[r²SCAN] reduced-density amorphous InGaZnO4 (ρ = 5.53 g cm⁻³), O atom (neighbours Ga at 1.84 Å (which has 4 O), Ga at 1.87 Å (4 O), Zn at 2.00 Å (4 O); 2.7 Å from the defect) at an O vacancy holding one H (charge -1; as H on metal; the missing O was bonded to 1 In, 1 Ga and 1 Zn; nearest metals Zn at 1.8 Å, In at 2.4 Å, Ga at 2.8 Å, In at 2.9 Å and Zn at 3.0 Å) (remark: not checked against measurements; a learned potential made the glass; metals trap two of the electrons, and in HSE06 such forms are almost never as stable as charge +1; includes a lasting rearrangement of the glass; without the cell's charged background, about 0.2 eV higher per unit of positive charge; with the core hole its sign may differ): initial-state O 1s binding-energy shift (relative to its element's mean in the defect-free film) = 0.73 eV, initial-state O 1s binding-energy shift (relative to the same atom without the defect) = 0.20 eV
[PBEsol at r2SCAN's lattice] alpha-quartz SiO2 (space group P3221, No. 154), phosphorus–vacancy complex (P_{Si}–V_{O}), q = -1, point group C1: mean distance from P to 2 O neighbours (for the defect's P) = 1.677 Å